compound  space group  lab value  theory  remark  result
K2PdBr4Cl2  C2/m, monoclinic  -  HSE06  -  calculated Eg^dir 1.58 eV; calculated Eg^SOC 1.40 eV
BaPtF6  R-3  -  r2SCAN  -  calculated Eg^dir 3.25 eV; calculated Eg^SOC 2.96 eV
FrHgCl2  I4mm, tetragonal  -  HSE06  -  calculated Eg^dir 0.92 eV; calculated Eg^SOC 0.85 eV; calculated SOC-corrected minimum direct gap 0.90 eV
Tl2USbTe4  P2/m, monoclinic  -  HSE06  -  calculated Eg^dir 0.75 eV
Cs2Ce2ZrSe6  C2/m, monoclinic  -  HSE06  -  calculated Eg^dir 2.72 eV
NaAgPdF6  P-31c, trigonal  -  HSE06  -  calculated Eg^dir 2.24 eV; calculated Eg^SOC 2.21 eV
NaCeMoO4  Imma, orthorhombic  -  r²SCAN+U  -  calculated Eg^dir 1.27 eV
Mn3Cr3V2O16  P1  -  HSE06  -  calculated Eg^dir 1.99 eV
Y5As2O10Br  C2/m  -  HSE06  -  calculated Eg^dir 4.26 eV; calculated Eg^SOC 4.12 eV
K3SmGa3B12S12I  P6322, hexagonal  optical gap 2.35 eV (diffuse reflectance)  r2SCAN  4f levels left out  calculated Eg^dir 2.78 eV; calculated Eg^SOC 2.77 eV; calculated SOC-corrected minimum direct gap 2.77 eV
LiInGa2F8  P-3, trigonal  -  r2SCAN  -  calculated Eg^dir 4.57 eV
C18H20O  P-1, triclinic  -  HSE06  -  calculated Eg^dir 3.97 eV; calculated Eg^SOC 3.89 eV
Ruddlesden-Popper Ba2ZrS4  -  -  HSE06  -  calculated Eg^dir 1.52 eV; calculated Eg^SOC 1.36 eV
Tl2AgScCl6  I4/m, tetragonal  -  HSE06  -  calculated Eg^dir 4.55 eV; calculated Eg^SOC 4.31 eV; calculated SOC-corrected minimum direct gap 4.44 eV
K2NaGaBr4  P2/m, monoclinic  -  HSE06  -  calculated Eg^dir 4.20 eV; calculated Eg^SOC 4.05 eV
K3LaPu2Se6  C2/m, monoclinic  -  HSE06  -  calculated Eg^dir 2.56 eV